orthorhombic HfTi2VO8 [Immm], (010) facet, t_film = 9.8 Å
functional: HISS
maximum site-projected spin moment: 1.636 μ_B

cubic K3ReH6 [Fm-3m], (110) facet, t_film = 9.0 Å
functional: DFT (LDA)
maximum site-projected spin moment: 0.423 μ_B

tetragonal PrTeCl [P4/nmm]
functional: DFT-HSE06
maximum site-projected spin moment: 1.917 μ_B

monoclinic Hf2VSnSe8 [P2/m]
functional: HSE06+D3(BJ)
remark: not the ground state
maximum site-projected spin moment: 1.149 μ_B

1T-vanadium dibromide, two-dimensional crystal, 4 monolayers
functional: DFT (LDA)
remark: not the ground state
maximum site-projected spin moment: 2.529 μ_B

FeZrBr6 [C2/m]
functional: DFT (LDA)
maximum site-projected spin moment: 3.470 μ_B

monoclinic Ba3IrO6 [C2/m]
functional: MS0
maximum site-projected spin moment: 1.607 μ_B

rhombohedral Ca3RuO6 [R-3]
functional: r2SCAN+rVV10
maximum site-projected spin moment: 1.306 μ_B

Ba6Os2N6O [R-3]
functional: DFT-HSE06
maximum site-projected spin moment: 0.756 μ_B

CoC4N2H8O4 [C2/m], sheet, 2 layers
functional: HSE06+D3
maximum site-projected spin moment: 2.725 μ_B

ceria (ceric oxide) [Fm-3m], C replacing O, 6.25% C doping
functional: DFT-PBEsol
remark: doubtful
maximum site-projected spin moment: 1.031 μ_B

Mn2Ag2AlS6 [C2/m], (110) surface, 9.7 Å film
functional: DFT-r2SCAN
maximum site-projected spin moment: 3.581 μ_B